First-principles data

compound	symmetry	system	functional	remark	result
PuNiC2	Amm2	-	PBEsol+SOC	-	largest atomic spin magnetic moment 4.465 μB; max. abs. orbital moment on a single atom 2.397 μB
ordered ZnS0.375Se0.375Te0.25	P3m1, trigonal	neutral V_Zn defect (site 4 of 8), supercell size: 48 atoms, reference: pure elements	r²SCAN+D3(BJ)	-	defect formation enthalpy ΔHf 3.3 eV
InAl2NP2	I-4m2	-	PBEsol	-	directional harmonic mean hole mass ⟨1/mh*⟩⁻¹ 0.184 m0; Voigt–Reuss–Hill shear modulus 43.86 GPa; VRH-averaged elastic modulus E 114.5 GPa; C11 176.7 GPa; C12 69.06 GPa
Au3Cu	Pm-3m	Sb substituting for Au, 1 in 24	mBEEF	doubtful	mean density of states in a window of roughly ±0.4 eV centred on EF 0.314 states/eV per atom
TiW3	Immm, orthorhombic	(0 1 0) facet, film thickness 4.4 Å	r²SCAN	-	calculated electronic band gap 0.0 eV
InSbTe3	P2/m, monoclinic	-	LDA	-	volume per atom 30 A^3/atom
CaMgP	I4/mmm	(100) surface, 4.1 Å film	r²SCAN+D4	-	ionization potential (IP) 3.1 eV
Hf2Te	C2/m, monoclinic	-	HSE06	doubtful: it includes the strain energy of another functional's geometry	enthalpy of formation -0.6 eV/atom
ε-Ti2N	P42/mnm, tetragonal	(0 0 1) facet, film thickness 7.5 Å	r²SCAN	-	avg. NN distance rNN 2.002 Å; distance between the top and bottom atomic planes of the slab 5.994 Å; separation of the closest pair of atoms 1.910 Å
SrPdP	P-6m2, hexagonal	neutral Pd_i defect, supercell size: 24 atoms, reference: pure elements	PBEsol	-	defect formation enthalpy ΔHf 0.7 eV
Pd3ZnIn2	P4/mmm, tetragonal	-	PBEsol	-	lowest zone-centre optic mode frequency (negative when imaginary) 74.23 1/cm
CaPt3P	Pm, monoclinic	-	HSE12s	-	mean density of states in a window of roughly ±0.4 eV centred on EF 0.389 states/eV per atom
Rb2ReI6	Fm-3m, cubic	(1 1 1) facet, film thickness 19.4 Å	TASK	not the ground state	electron affinity χ 3.7 eV
DyNi2P2	I4/mmm	-	v2-sregTM	-	mean density of states in a window of roughly ±0.4 eV centred on EF 1.099 states/eV per atom; degree of spin polarisation around EF -62.53 %; largest atomic spin magnetic moment 4.574 μB
LaRhNiAl2	P4/nmm	(100) surface, 4.3 Å film	r²SCAN	-	mean density of states in a window of roughly ±0.2 eV centred on EF 0.538 states/eV per atom
Cu3AsS4	P-43m, cubic	vanadium replacing arsenic, site fraction 1/4	r²SCAN	-	unit-cell edge length a 5.243 Å; average bond length at the dopant site (4 nearest neighbors) 2.199 Å; relative change in volume per atom -0.936 %